Q: What does r2SCAN meta-GGA give for gadolinium dicarbide (space group I4/mmm)?
A: The Gd 5d orbital occupancy per atom is 1.8, the DOS-weighted average of E − E_F over occupied Gd 5d states is -4.24 eV, the Gd 4f orbital occupancy per atom is 7.1, the DOS-weighted average of E − E_F over occupied Gd 4f states is -5.33 eV, the C 2p orbital occupancy per atom is 3.0 and the DOS-weighted average of E − E_F over occupied C 2p states is -4.92 eV.

Task: estimate the r2SCAN+rVV10 shifted to the HSE06 gap result for C₂H₁₀Br₂N₄OS₂ (space group P2/c).
Answer: n (E ∥ c, λ = 589 nm) 1.73, n_b(589 nm) 1.74 and refractive index at 589 nm normal to the bc plane 1.93